Calculated properties

amorphous-phase InGaZnO4, O atom (neighbours Ga at 1.99 Å (which has 5 O), In at 2.12 Å (6 O), In at 2.19 Å (6 O), In at 2.19 Å (6 O)), no defects, quench #6, broadening = 1 eV, energy calibrated to expt. ZnO peak / r²SCAN with half a core hole (remark: not checked against measurements; a learned potential made the glass) / σ_peak (O K-edge absorption, 1st of 3 peaks) 1.20 Mb / O K-edge XAS peak cross-section (peak 2 of 3) 0.92 Mb / σ_abs at the 3rd of 3 O K-edge peaks 0.94 Mb